Q: What does DFT-r2SCAN give for CoNiAl2 (space group P4/mmm) (on the lattice of CoNiZn2)?
A: The net magnetic moment is 0.25 μB per atom.

Q: What does DFT-PBEsol give for MnTi3 (space group Immm, No. 71) (external pressure of 4.5 GPa)?
A: The density of states within about 0.2 eV of the Fermi level is 0.952 states/eV per atom and the mean Fermi velocity is 2.784 10⁵ m/s.

Q: What does DFT-PBEsol give for Ag2RuW (space group Cmcm, No. 63)?
A: The formation energy is 0.49 eV per atom.

Q: What does PBEsol+D3(BJ) give for Ga2AlP3 (space group P3m1) (-1% biaxial strain in the (0001) plane)?
A: The energy relative to the unstrained cell is 2.605 meV/atom and the mean in-plane stress, positive in tension is -2.048 GPa.

Task: estimate the WC result for InLiO2 (space group P3m1, No. 156).
Answer: theoretical smallest direct gap 2.452 eV

Task: estimate the DFT-r2SCAN result for Cu4PtAl5 (space group P4/mmm) (on the lattice of Ir4PtAl5).
Answer: mean distance to the nearest neighbour 2.598 Å and mean distance from the Cu site to its 14 nearest neighbours 2.770 Å

Q: What does DFT-HSE06 give for SnGaAgO4 (space group I-4, No. 82)?
A: The volume is 16.6 Å³ per atom.

Task: estimate the DFT-HSE06 result for ZnMg5 (space group P-6m2, No. 187).
Answer: formation energy 0.00 eV per atom

Task: estimate the DFT (LDA) result for HfS (space group I4_1md, No. 109) ((001) in-plane biaxial strain of -3%).
Answer: energy relative to the unstrained cell 34.24 meV/atom and mean in-plane stress, positive in tension -11.42 GPa

Q: What does DFT-PBEsol give for TlCu2BSe4 (space group I-4, No. 82)?
A: The bulk modulus is 72 GPa.

Q: What does HSE03+SOC give for NbTa2Si (space group Ama2, No. 40) ((010) in-plane biaxial strain of -1%)?
A: The volume is 16.4 Å³ per atom.

Q: What does DFT-r2SCAN give for Pt3FeB2 (space group Fmm2, No. 42) (using the FeNi3B2 cell parameters)?
A: The density of states within about 0.2 eV of the Fermi level is 0.470 states/eV per atom, the spin polarisation near the Fermi level is -25.70 % and the largest spin moment on one atom is 2.056 μB.